DFT results

Co(10-10) contact to single-layer WS2
functional: r2SCAN+rVV10
unrelaxed work of separation: 1.109 J/m²
spacing: 2.092 Å
work function of the contact: 4.835 eV
change of vacuum level on adding the sheet: -0.312 eV

Hf(0001) contact to single-layer MoS2
functional: r2SCAN+rVV10
unrelaxed work of separation: 3.308 J/m²
spacing: 1.769 Å
work function of the contact: 4.566 eV
change of vacuum level on adding the sheet: 0.370 eV

Y(10-10) contact to single-layer SnS2
functional: r2SCAN+rVV10
remark: the sheet didn't stay whole
unrelaxed work of separation: 11.937 J/m²
spacing: -0.967 Å
work function of the contact: 3.433 eV
change of vacuum level on adding the sheet: 1.567 eV

monolayer ZrNCl on Rh(110)
functional: r2SCAN+rVV10
unrelaxed work of separation: 0.667 J/m²
spacing: 2.463 Å
work function of the contact: 4.606 eV
change of vacuum level on adding the sheet: 0.079 eV

Sc(0001) contact to single-layer WSe2
functional: r2SCAN+rVV10
unrelaxed work of separation: 2.003 J/m²
spacing: 1.998 Å
work function of the contact: 3.693 eV
change of vacuum level on adding the sheet: 0.316 eV

monolayer InSe on TiTe2
functional: r2SCAN+rVV10
unrelaxed work of separation: 0.228 J/m²
spacing: 3.58 Å
work function of the contact: 5.019 eV
change of vacuum level on adding the sheet: -0.046 eV

Sc(0001) contact to single-layer ZrS2
functional: r2SCAN+rVV10
remark: the sheet didn't stay whole
unrelaxed work of separation: 3.293 J/m²
spacing: 1.804 Å
work function of the contact: 3.656 eV
change of vacuum level on adding the sheet: 1.556 eV

graphite contact to single-layer HfS2
functional: r2SCAN+rVV10
unrelaxed work of separation: 0.305 J/m²
spacing: 3.368 Å
work function of the contact: 4.335 eV
change of vacuum level on adding the sheet: 0.796 eV

W(111) contact to single-layer WSe2
functional: r2SCAN+rVV10
unrelaxed work of separation: 1.254 J/m²
spacing: 2.24 Å
work function of the contact: 4.214 eV
change of vacuum level on adding the sheet: -0.053 eV

NiSi2(110) contact to single-layer ZrS2
functional: r2SCAN+rVV10
unrelaxed work of separation: 0.409 J/m²
spacing: 3.047 Å
work function of the contact: 4.788 eV
change of vacuum level on adding the sheet: 0.562 eV

ZrC(100) contact to single-layer Sb2Te3
functional: r2SCAN+rVV10
unrelaxed work of separation: 0.595 J/m²
spacing: 3.012 Å
work function of the contact: 3.989 eV
change of vacuum level on adding the sheet: 0.270 eV

RuAl(110) contact to single-layer SnSe2
functional: r2SCAN+rVV10
remark: the sheet didn't stay whole
unrelaxed work of separation: 4.312 J/m²
spacing: 1.968 Å
work function of the contact: 4.836 eV
change of vacuum level on adding the sheet: 0.612 eV

NiAl(110) contact to single-layer WS2
functional: r2SCAN+rVV10
unrelaxed work of separation: 0.608 J/m²
spacing: 2.507 Å
work function of the contact: 4.814 eV
change of vacuum level on adding the sheet: -0.238 eV

ZrN(100) contact to single-layer ZrS3
functional: r2SCAN+rVV10
remark: the sheet didn't stay whole
unrelaxed work of separation: 3.046 J/m²
spacing: 2.637 Å
work function of the contact: 2.223 eV
change of vacuum level on adding the sheet: 2.782 eV

RuAl(110) contact to single-layer BiOCl
functional: r2SCAN+rVV10
unrelaxed work of separation: 0.503 J/m²
spacing: 2.723 Å
work function of the contact: 4.836 eV
change of vacuum level on adding the sheet: -0.449 eV

Nb(110) contact to single-layer Bi2Se3
functional: r2SCAN+rVV10
remark: the sheet didn't stay whole
unrelaxed work of separation: 4.777 J/m²
spacing: 1.928 Å
work function of the contact: 4.634 eV
change of vacuum level on adding the sheet: 0.247 eV